DFT results

When a single In adatom on the uncovered wurtzite ZnO(101̄0) surface is calculated with r²SCAN+rVV10, the shortest interatomic distance to O at the top of the lowest hopping barrier is 2.23 Å, the height above the topmost atom of the clean surface at the saddle point of the lowest-barrier hop is 1.83 Å, the Bader charge at the saddle point of the lowest-barrier hop is 0.55 e and the absolute value of the Hirshfeld-projected spin moment on the adatom, easiest-hop TS is 0.32 μB.